First-principles data

monoclinic P21/c ZrO2 with 12.5% cation-site Al doping and 3.12% of O sites vacant for charge compensation, Zr28Al4O62 SQS supercell, one configuration, matched to the polar phase's (001) plane at -2% biaxial strain, own lowest-energy orientation by DFT (LDA) (remark: not checked against measurements) => minimum pseudocubic lattice parameter 4.884 Å, intermediate pseudocubic lattice parameter 5.066 Å, length of the longest pseudocubic cell edge 5.265 Å
monoclinic (P21/c) Hf0.5Zr0.5O2 with Sc on 3.12% of cation sites and F on 1.56% of anion sites, zero external stress, random alloy modelled by one Zr16Hf15ScO63F SQS by DFT (LDA) (remark: not checked against measurements) => minimum pseudocubic lattice parameter 5.070 Å, intermediate pseudocubic lattice parameter 5.156 Å, length of the longest pseudocubic cell edge 5.232 Å
(Ba, Nb) co-doped monoclinic HfO2 (P21/c) with 6.25% Ba and 12.5% Nb on the cation sites, zero external stress, random alloy modelled by one Hf26Nb4Ba2O64 SQS by DFT (LDA) (remark: not checked against measurements) => minimum pseudocubic lattice parameter 5.097 Å, intermediate pseudocubic lattice parameter 5.166 Å, length of the longest pseudocubic cell edge 5.225 Å
vacancy-compensated Gd-doped Pca2₁ HfO2, Gd on 6.25% of cation sites and vacancies on 1.56% of O sites, Hf30Gd2O63 SQS supercell, one configuration, matched to the polar phase's (111) plane at 0% biaxial strain, own lowest-energy orientation by DFT (LDA) (remark: not checked against measurements) => minimum pseudocubic lattice parameter 4.998 Å, intermediate pseudocubic lattice parameter 5.035 Å, length of the longest pseudocubic cell edge 5.194 Å
vacancy-compensated Lu-doped Pca2₁ ZrO2, Lu on 6.25% of cation sites and vacancies on 1.56% of O sites, Zr30Lu2O63 SQS supercell, one configuration, matched to the polar phase's (111) plane at -2% biaxial strain, own lowest-energy orientation by r2SCAN+rVV10 (remark: not checked against measurements) => minimum pseudocubic lattice parameter 5.045 Å, intermediate pseudocubic lattice parameter 5.075 Å, length of the longest pseudocubic cell edge 5.226 Å
Y/W-codoped HfO2 in the antipolar Pbca phase, 6.25 cation% Y and 3.12 cation% W, zero external stress, random alloy modelled by one Hf29Y2WO64 SQS by DFT (LDA) (remark: not checked against measurements) => minimum pseudocubic lattice parameter 4.963 Å, intermediate pseudocubic lattice parameter 5.015 Å, length of the longest pseudocubic cell edge 5.185 Å
polar orthorhombic HfO2 (S.G. 29, Pca21), 3.12% O site vacancies, uncompensated, Hf32O62 supercell in its lowest-energy orientation, clamped to the -2% biaxially strained (001) plane of the polar phase by r2SCAN+rVV10 (remark: not checked against measurements) => minimum pseudocubic lattice parameter 4.915 Å, intermediate pseudocubic lattice parameter 5.126 Å, length of the longest pseudocubic cell edge 5.242 Å
polar orthorhombic (Pca21) ZrO2 with In on 6.25% of the cation sites and compensating vacancies on 1.56% of the O sites, clamped to the polar phase's (001) plane at 0% biaxial strain, in its own lowest orientation, one quasi-random Zr30In2O63 cell by DFT (LDA) (remark: not checked against measurements) => minimum pseudocubic lattice parameter 5.025 Å, intermediate pseudocubic lattice parameter 5.049 Å, length of the longest pseudocubic cell edge 5.212 Å
Sr-substituted Pbca Hf0.5Zr0.5O2 (antipolar orthorhombic), Sr/(all cations) = 3.12%, compensating O vacancy site fraction = 1.56%, Zr16Hf15SrO63 SQS supercell, one configuration, matched to the polar phase's (001) plane at +3% biaxial strain, own lowest-energy orientation by DFT-PBEsol (remark: not checked against measurements) => minimum pseudocubic lattice parameter 4.901 Å, intermediate pseudocubic lattice parameter 5.191 Å, length of the longest pseudocubic cell edge 5.410 Å
antipolar HfO2 (orthorhombic, Pbca, No. 61) with cation-site occupancies of 12.5% Al and 6.25% Si and a compensating O-site vacancy fraction of 3.12%, zero external stress, random alloy modelled by one Hf26Al4Si2O62 SQS by DFT (LDA) (remark: not checked against measurements) => minimum pseudocubic lattice parameter 4.898 Å, intermediate pseudocubic lattice parameter 4.968 Å, length of the longest pseudocubic cell edge 5.102 Å
(Y, V) co-doped monoclinic ZrO2 (P21/c) with 6.25% Y and 6.25% V on the cation sites, zero external stress, random alloy modelled by one Zr28Y2V2O64 SQS by DFT (LDA) (remark: not checked against measurements) => minimum pseudocubic lattice parameter 5.074 Å, intermediate pseudocubic lattice parameter 5.163 Å, length of the longest pseudocubic cell edge 5.271 Å
antipolar orthorhombic (Pbca) ZrO2 with Y on 12.5% of the cation sites and compensating vacancies on 3.12% of the O sites, clamped to the polar phase's (001) plane at 0% biaxial strain, in its own lowest orientation, one quasi-random Zr28Y4O62 cell by DFT-PBEsol (remark: not checked against measurements) => minimum pseudocubic lattice parameter 5.084 Å, intermediate pseudocubic lattice parameter 5.090 Å, length of the longest pseudocubic cell edge 5.268 Å
(Mg, W) co-doped monoclinic HfO2 (P21/c) with 3.12% Mg and 3.12% W on the cation sites, zero external stress, random alloy modelled by one Hf30MgWO64 SQS by r2SCAN+rVV10 (remark: not checked against measurements) => minimum pseudocubic lattice parameter 5.083 Å, intermediate pseudocubic lattice parameter 5.171 Å, length of the longest pseudocubic cell edge 5.254 Å
antipolar orthorhombic (Pbca) ZrO2 with La on 6.25% of the cation sites and Ta on 6.25% of the cation sites, clamped to the polar phase's (001) plane at 0% biaxial strain, in its own lowest orientation, one quasi-random Zr28La2Ta2O64 cell by DFT-PBEsol (remark: not checked against measurements) => minimum pseudocubic lattice parameter 5.058 Å, intermediate pseudocubic lattice parameter 5.086 Å, length of the longest pseudocubic cell edge 5.276 Å
nonpolar Pbcn phase of HfO2 with 6.25% cation-site Al and 3.12% anion-site H substitution, zero external stress, random alloy modelled by one Hf30Al2O62H2 SQS by r2SCAN+rVV10 (remark: not checked against measurements) => minimum pseudocubic lattice parameter 4.893 Å, intermediate pseudocubic lattice parameter 5.168 Å, length of the longest pseudocubic cell edge 5.678 Å